Calculated properties

Within HSE06 hybrid DFT, the (100) surface of Sr2Pt2Al3 [C2/m] (9.7 Å film) is found to have a calculated band gap of 0.00 eV.

Iridium-site silver (14-fold site) in tetragonal Al₄NiIr₂Ru [#99] (1 in 8) was studied in HSE06 hybrid DFT, where its substitution energy equals 2.97 eV.

A neutral hafnium vacancy in rhombohedral TiHfN₂ [#166] (28-atom cell) was studied in r2SCAN+SOC, where its density of states within about 0.4 eV of the Fermi level equals 0.286 states/eV per atom.

orthorhombic Zn₂Cu₄SiGeSe₈ [#38] was studied in GGA-PBEsol, where its formation energy equals -0.36 eV per atom.

trigonal Cu₄Ag₅ [#157] was studied in PET-OMat-S (machine-learned potential), where its shear modulus (Hill average) equals 24.12 GPa, its Young's modulus (Hill average) equals 67.20 GPa, its elastic constant C11 equals 146.7 GPa, its elastic constant C12 equals 86.76 GPa, its elastic constant C13 equals 78.77 GPa and its elastic constant C33 equals 158.4 GPa.

the double perovskite OsScCa₂O₆ (010) surface (5.6 Å film) was studied in r2SCAN meta-GGA (remark: not the ground state), where its electron affinity equals 3.58 eV.

Within r2SCAN meta-GGA, the monoclinic Zn₂Cs₂STe₂ (110) surface [#12] (4.1 Å film) is found to have an ionization potential of 4.29 eV.

tetragonal Cu₂Ta₃ [#139] was studied in PET-OMAD-S (machine-learned potential), where its formation energy equals 0.04 eV per atom.

Ni substituting for Co (next to 8 Co) in Co3Ga [Fm-3m] (1 in 24) was studied in GAM (remark: doubtful: it includes the strain energy of another functional's geometry), where its substitution energy equals 0.03 eV.

the tetragonal ZnNiRhV (110) surface [#99] (3.8 Å film) was studied in PBEsol+DMFT, where its largest lasting moment of a d shell in the paramagnet equals 0.732 μB, its largest instantaneous moment of a d shell equals 2.028 μB and its mass enhancement of the quasiparticles equals 1.550.

orthorhombic Ru₅VTa₂ [#55] was studied in r2SCAN meta-GGA, where its volume equals 14.6 Å³ per atom.

A (110)-oriented film of RhFe₂Ti (about 8 Å thick, with Mn for the outermost Fe) was studied in BLYP (remark: doubtful), where its work function equals 4.20 eV.

InAl3P3As [Pm] was studied in mBEEF, where its volume equals 22.2 Å³ per atom.

the cubic Fr₂Se (110) surface [#225] (8.9 Å film) was studied in r2SCAN meta-GGA, where its ionization potential equals 3.12 eV.

the trigonal Ti₂N (10-11) surface [#162] (12.9 Å film) was studied in HSE06 hybrid DFT (remark: doubtful: it includes the strain energy of another functional's geometry), where its surface energy equals 2.36 J/m².

Within GGA-PBEsol, a (110)-oriented film of RuMnNbTi (about 9 Å thick) is found to have a lattice constant a of 4.304 Å, a lattice constant b of 6.087 Å, a mean distance to the nearest neighbour of 2.537 Å and a height between the outermost atoms of 6.463 Å.

Within HSE06 hybrid DFT, trigonal Ir₂Fe [#164] is found to have a net magnetic moment of 1.18 μB per atom.

Within HISS, the tetragonal PtFeTi₂Sb₂ (110) surface [#122] (8.5 Å film) is found to have an electron affinity of 3.87 eV.

Within PET-OMAD-S (machine-learned potential), orthorhombic Cu₂Ru₁₀W₃Mo [#44] is found to have a formation energy of 0.00 eV per atom.

Within HSE06 hybrid DFT, a neutral lanthanum vacancy in hexagonal In₃Pt₂La₃ [#189] (24-atom cell) is found to have a density of states within about 0.4 eV of the Fermi level of 0.575 states/eV per atom.

trigonal SnTi₂O₆ [#162] was studied in rigid-ion Morse (force field), where its shear modulus (Hill average) equals 121.2 GPa, its Young's modulus (Hill average) equals 305.2 GPa, its elastic constant C11 equals 391.6 GPa, its elastic constant C12 equals 143.2 GPa, its elastic constant C13 equals 133.3 GPa and its elastic constant C33 equals 310.4 GPa.

Within HISS, a (10-10)-oriented film of CuCoRu (about 9 Å thick) is found to have a net magnetic moment of 1.17 μB per atom.

Within r2SCAN meta-GGA, gold-site gallium in tetragonal AuLaBa₂ [#99] (1 in 8) is found to have a lattice constant a of 3.990 Å, a lattice constant c of 10.81 Å, a mean distance from the doped site to its 12 nearest neighbours of 3.563 Å and a change in volume per atom of 0.429 %.

The (11-20) surface of In2AlNAs2 [P3m1] (7.9 Å film) was studied in r2SCAN+D3(BJ)-ATM, where its calculated smallest direct gap equals 0.861 eV.